F$_{4}$In$_{2}$V (space group I4/mmm) | PBEsol | calculated band gap: 0.0 eV
BaMg$_{3}$Te$_{4}$ (space group P6$_{3}$/mmc) | HSE06 | calculated band gap: 1.4 eV